With r2SCAN meta-GGA, we obtain for a Ga atom (bonded to 5 O; 3.99 Å from the defect) at an O vacancy with one H 2.1 Å away (charge -1; as H on metal; the missing O was bonded to 1 Ga and 3 Zn; the metals nearest to the vacant site are Ga at 1.7 Å, Zn at 1.8 Å, Zn at 2.0 Å, Zn at 2.6 Å and Zn at 2.7 Å) in a-InGaZnO4 obtained at a quenching rate of 270 K ps⁻¹ (remark: such values missed their lab check; a learned potential made the glass; it may ionize in a larger cell; metals trap two of the electrons, and in HSE06 such forms are almost never as stable as charge +1; includes a lasting rearrangement of the glass) a ⁷¹Ga quadrupole coupling constant (C_Q) of 14.8 MHz and an electric field gradient asymmetry parameter of 0.87.